Calculations on CrTaGe (P-62m, hexagonal) with r2SCAN meta-GGA yield an absolute value of the spin moment μ<sub>S</sub> at the Ta site (SOC included) of 0.28 μB, an absolute value of the spin moment μ<sub>S</sub> at the Cr site (SOC included) of 2.51 μB and a spin contribution to the total magnetic moment with SOC of 2.33 μB per formula unit.

With r2SCAN meta-GGA, we obtain for La2BeSiN (P21/m) a position of the reflectivity dip of 400 nm and a reflectivity at the dip wavelength of 31 %.

Calculations on HfTa2Fe3 (P4/mmm) with r2SCAN meta-GGA yield a reflectivity (450 nm) of 52 %, a reflectivity (550 nm) of 53 %, a reflectivity (633 nm) of 53 % and a reflectivity (650 nm) of 53 %.

Calculations on LiEuAs (Pnma) with r2SCAN meta-GGA yield an enthalpy of formation of -1.21 eV/atom.